First-principles data

[r²SCAN+rVV10] P-3m1 Ta2C(0001) on P63/mmc Ta3AlC2(0001): work of separation W_sep = 6.87 J/m², minimum atom–atom distance between film and substrate = 2.99 Å, CPD = -0.03 eV
[r²SCAN+rVV10 with HSE06 band edges] rhombohedral TlSbTe2(0001) deposited on hexagonal ZnS(0001)A [4H polytype]: valence band offset of TlSbTe2 with respect to ZnS = 2.54 eV
[r²SCAN+rVV10] Cr(110) coating on AlN(11−20) (wurtzite type) (remark: this method failed its lab check): work of separation W_sep = 2.52 J/m², effective work of adhesion min(W_sep, 2γ_metal) = 2.52 J/m², equilibrium contact angle = 101 degrees
[r²SCAN with HSE06 band edges] YGa2 deposited on AlSb(110) (remark: this method failed its lab check): n-type SBH = 0.82 eV, p-type SBH = 0.75 eV
[r²SCAN+rVV10] rhombohedral Al2O3(0001) on a 1L-WS2 substrate (remark: an idealized interface; this method failed its lab check): relaxed-ion inverse interface capacitance = -0.8 m²/F, excess equivalent oxide thickness Δteq with ions relaxed in the field = -0.3 Å
[r²SCAN+rVV10 with HSE06 band edges] 1L-MoS2/Y(10-10) interface (remark: this method failed a lab check: a barrier's change between two contacts, against spectra): n-type SBH = 0.639 eV, p-type SBH = 1.438 eV
[r²SCAN+rVV10] hexagonal Ti(10-10) on a PbFCl-type LaSF(001) substrate: minimum atom–atom distance between film and substrate = 2.36 Å, interfacial dipole = -0.34 eV
[r²SCAN+rVV10] tetragonal Ta2B(001) on a cubic LaS(100) substrate: work of separation W_sep = 2.15 J/m², minimum atom–atom distance between film and substrate = 3.09 Å, CPD = 3.51 eV